Simulation summary

| Crystal | Space group | Case | Functional | Theoretical energy band gap [eV] |
|---|---|---|---|---|
| HfZrO4 | Cmmm | +1.6% [001] uniaxial strain, lateral dimensions fixed | GW (G0W0 from PBE) | 5.20 |